DFT results

optB88-vdW run on SrPt2Zn4 (space group P42/mnm), (001) surface, 10.3 Å film finished: average DOS within approximately ±0.2 eV of the Fermi level = 0.322 states/eV per atom